First-principles data

We ran MACE-MPA-0+D3(BJ) (machine-learned potential) on HfZr2S3Se3 (#146) and found that its atomic volume is 23 A^3/atom.
We ran r²SCAN on Na6CdSn2 (C2/m) and found that its formation energy from the elements is -0.2 eV/atom.
We ran PBEsol on Sr2MoO5 (#107) (in the Ba2MoO5 lattice) (remark: doubtful) and found that its me* is 7.59 m_0.
When Ba2Cu2PSbF2 (P4mm) is calculated with r²SCAN, the N(E) within ~0.2 eV of EF is 0.336 states/eV per atom.
When Sc3As2S (#164) is calculated with r²SCAN, the elastic stiffness coefficient c33 is 161.6 GPa, the elastic stiffness coefficient c44 is 77.49 GPa, the polycrystalline Poisson's ratio ν (Hill average) is 0.219, the longitudinal wave speed cL in a polycrystal is 6.359 km/s, the polycrystalline shear wave velocity is 3.814 km/s and the elastic-constant Debye temperature TD is 465.3 K.
We ran r²SCAN on Sc6RuSe2 (P-62m) (at 6 GPa) and found that its N(E) within ~0.2 eV of EF is 0.868 states/eV per atom.
When CoPd4 (#87) (ferromagnetic order) is calculated with WC, the magnetization M is 0.7 μ_B/atom.
When Au5AgSb (#123) is calculated with vdW-DF (remark: without LO-TO splitting), the maximum zone-center phonon frequency (no LO-TO splitting) is 146 cm-1.
When KScS2 (#194) is calculated with HSE06, the computed minimum direct energy gap is 3.675 eV.
We ran r²SCAN on NiCu3Ru5 (Imm2) and found that its atomic volume is 13 A^3/atom.
When Ru4Pt (#71) is calculated with LAK, the computed energy gap is 0.0 eV.
We ran LDA+U on CaMnO3 (#63) (remark: doubtful) and found that its mh* (harmonic average over directions) is 3.959 m_0.
We ran PET-OMat-S (machine-learned potential) on EuAuZn2Ge (#107) and found that its bulk modulus is 66 GPa.
When LaIrGe2 (#63) is calculated with PBEsol, the bulk modulus is 117 GPa.
We ran HSE06 on In4GaP3As2 (#44) and found that its computed minimum direct energy gap is 1.038 eV.
When Pb4GeS4Se (R3m) is calculated with PET-OMat-S (machine-learned potential), the lowest optical phonon frequency at Γ (imaginary shown as negative) is -46.94 cm-1.
We ran PBEsol on Pt3AlNi4 (#25) and found that its longitudinal wave speed cL in a polycrystal is 4.888 km/s, its polycrystalline shear wave velocity is 2.360 km/s and its elastic-constant Debye temperature TD is 339.1 K.
When YPtPO (#129) is calculated with SevenNet-0 (machine-learned potential) (remark: doubtful: it relaxed to a cell whose proportions differ from the given one's by over 8%), the atomic volume is 17 A^3/atom.
We ran HSE03 on BSiSbN4 (#146) and found that its computed energy gap is 3.8 eV.
When Hg2GaAlCl4 (#8) is calculated with PBEsol, the mh* (harmonic average over directions) is 0.192 m_0, the GH is 4.56 GPa, the E_VRH is 12.06 GPa, the polycrystalline Poisson's ratio ν (Hill average) is 0.321, the longitudinal wave speed cL in a polycrystal is 1.905 km/s and the polycrystalline shear wave velocity is 0.979 km/s.
When Hf2Pt3Cu3 (#47) is calculated with PBEsol, the formation energy from the elements is -0.5 eV/atom.
We ran rev-vdW-DF2 on CH4 (#217) and found that its formation energy from the elements is -0.2 eV/atom.
We ran MACE-MPA-0+D3(BJ) (machine-learned potential) on thiourea phase I (CH4N2S) and found that its atomic volume is 11 A^3/atom.
When Co5Si (Cmmm) (spins ferromagnetic) is calculated with r²SCAN (remark: doubtful: it includes the strain energy of another functional's geometry), the formation energy from the elements is -0.1 eV/atom.
We ran r²SCAN on CaGeAs2 (#122) and found that its mh* (harmonic average over directions) is 0.282 m_0.
When MgLaPtIn3 (#51) (biaxial ε∥ = -1.5%, (001) plane) is calculated with MACE-MPA-0 (machine-learned potential), the atomic volume is 23 A^3/atom.
We ran PBEsol on FeRh2S4 (#2) (under uniaxial strain of -1% in the [001] direction) and found that its atomic volume is 15 A^3/atom.
When MgCdSe2 (#156) is calculated with PBEsol+D3(BJ), the atomic volume is 26 A^3/atom.
When BaIn2Te4 (#97) is calculated with HSE06, the computed minimum direct energy gap is 1.982 eV and the mh* (harmonic average over directions) is 0.323 m_0.
When PdTe5 (C2/m) (-2% biaxial strain in the (001) plane) is calculated with r²SCAN, the unit-cell edge length a is 7.813 Å, the cell length b is 4.022 Å, the cell parameter along the c axis is 11.16 Å, the density is 7.059 g cm⁻³, the nearest-neighbor distance averaged over all atoms is 2.817 Å and the smallest first-neighbour distance of tellurium is 2.679 Å.
When VTaCTe2 (#156) is calculated with rev-vdW-DF2, the N(E) within ~0.2 eV of EF is 0.386 states/eV per atom.
When Mg5S2SeTe2 (#12) is calculated with MACE-MPA-0 (machine-learned potential), the lowest optical phonon frequency at Γ (imaginary shown as negative) is -98.10 cm-1.